First-principles data

formula & symmetry & functional & Voigt–Reuss–Hill shear modulus [GPa] & Young's modulus E in the Hill approximation [GPa] & C11 [GPa] & C12 [GPa] & C13 [GPa] & C33 [GPa] \\
\hline
tetragonal B$_2$SbAs & P$\bar{4}$m2 & MACE-MPA-0 (machine-learned potential) & 63.55 & 166.2 & 222.9 & 77.81 & 120.1 & 218.9 \\